Calculations on tetragonal NaAuC2 (sodium gold carbide) (P4/mmm) with r2SCAN meta-GGA yield a calculated smallest direct gap of 1.374 eV.
With optB88-vdW, we obtain for a (010) slab of orthorhombic BaO3 (barium oxide) (Aea2) (slab thickness = 10.7 Å) an ionization energy of 4.74 eV.
With r2SCAN meta-GGA, we obtain for Ga substituting for Al in CrMn2Al (P4/mmm) (25% Ga) (remark: doubtful) a density of states within about 0.4 eV of the Fermi level of 0.636 states/eV per atom, a spin polarisation near the Fermi level of -35.68 %, a net spin moment of the cell of 16.54 μB and a largest spin moment on one atom of 3.727 μB.
With DFT (PBEsol), we obtain for Ca substituting for Hf (15-fold site) in Hf5Si3 (P63/mcm) (1 in 20) a density of states within about 0.4 eV of the Fermi level of 0.475 states/eV per atom.
Calculations on a neutral iron vacancy (site 1 of 4) in trigonal intermetallic Ti3Fe8Al (P3m1) (36 atoms/cell) with rMS-RPBEl (remark: doubtful) yield a density of states within about 0.4 eV of the Fermi level of 0.723 states/eV per atom, a spin polarisation near the Fermi level of -13.15 %, a net spin moment of the cell of 36.38 μB and a largest spin moment on one atom of 2.465 μB.
Calculations on a substitutional sodium impurity at the silver site in tetragonal intermetallic Ti2Ag (I4/mmm) (1 of 9 replaced) with r2SCAN+D3(BJ)-ATM yield a substitution energy of 1.63 eV.
With DFT (PBEsol), we obtain for S substituting for O (site 5 of 8) in MgCdZn6O8 (Pm) (1 in 16) a substitution energy of 1.79 eV.
With DFT (PBEsol), we obtain for a substitutional gold impurity at the nickel site in tetragonal intermetallic RuNi2Ga3 (P4/mmm) (1 of 8 replaced) a density of states within about 0.4 eV of the Fermi level of 0.435 states/eV per atom.
With r2SCAN meta-GGA, we obtain for trigonal GaRbSbH(11-20) (P3m1) (slab thickness = 6.5 Å) an ionization energy of 3.96 eV.
Calculations on monoclinic Cd3O2S(010) (Cc) (slab thickness = 5.7 Å) with HSEsol yield a calculated smallest direct gap of 2.450 eV.
Calculations on neutral antisite platinum on the copper sublattice (site 2 of 3) in rhombohedral intermetallic Pt3Cu5 (R-3m) (32 atoms/cell) with SOGGA yield a density of states within about 0.4 eV of the Fermi level of 0.492 states/eV per atom.
Calculations on a substitutional cadmium impurity at the mercury site (next to 1 S and 3 Se) in monoclinic Hg3SSe2 (Cm) (1 of 18 replaced) with r2SCAN meta-GGA yield a calculated gap between filled and empty levels of 0.000 eV.
With BLYP, we obtain for a neutral barium vacancy in orthorhombic intermetallic BaHg2 (Imma) (24 atoms/cell) a density of states within about 0.4 eV of the Fermi level of 0.683 states/eV per atom.
Calculations on a substitutional barium impurity at the lanthanum site in orthorhombic perovskite lanthanum gallate (1 of 8 replaced) with r2SCAN+D3(BJ)-ATM yield a net spin moment of the cell of 0.987 μB and a largest spin moment on one atom of 0.096 μB.
Calculations on tetragonal intermetallic Ru12Al2Ga (I4/m) with HSE06 hybrid DFT (remark: doubtful: it includes the strain energy of another functional's geometry) yield a formation energy of -0.07 eV per atom.
Calculations on Si substituting for As in AlAs (P42/mnm) (1 in 16) with DFT (PBEsol) yield a substitution energy of 2.05 eV.